Simulation summary

According to derived from a search for surface states (r2SCAN+rVV10), BaAgTeF (P4/nmm) has a surface-to-bulk band gap ratio (semilocal DFT) of 84 %.
At the DD-RSH-CAM with spin-orbit coupling level, LuSnF7 (P2_1/c) shows a calculated energy by which the lowest direct gap exceeds the band gap with the DD-RSH-CAM functional of 0.00 eV.
According to DFT (r2SCAN), the (20-21) surface plane of Re2C (P6_3/mmc) has a surface energy per unit area of 3.86 J/m^2.
At the DFT (r2SCAN) level, the (131) surface plane of NaMoO3 (Cmcm) shows an E_vac − E_F of 3.35 eV.
According to r2SCAN+rVV10, Mg2ZnO3 (Fddd) has a heat of formation of -2.55 eV/atom.
According to DFT (r2SCAN), Zr4Ta2Pd16Ga7 (P4/mmm) has a shear elastic modulus of 61 GPa and a Young's modulus of elasticity of 165 GPa.
At the DFT (r2SCAN) level, the (110) surface plane of Lu2CuAl (P4/mmm) shows an E_vac − E_F of 3.68 eV.
At the r2SCAN+rVV10 level, ZrCl3 (C2/m) shows a magnetic moment of 0.00 μB/atom.
According to DFT (r2SCAN), MgHfAs2 (P3m1) has a heat of formation of -0.85 eV/atom.
At the r2SCAN+U level, Ba2NiIrO6 (P3m1) shows a bulk modulus K of 118 GPa.
At the the study of adsorption in HSE06+D4 (starting from r2SCAN's structures) level, the (11-20) surface plane of BaTaF6 (R-3) (slab: large) shows a HSE06-D4 E_ad of H of -0.35 eV.
At the DFT (r2SCAN) level, La13Nd6O28 (P-3m1) shows a density of 6.81 g/cm^3, a formation energy with respect to competing phases of 55 meV/atom and a DOS at E_F of 0.05 per eV per atom.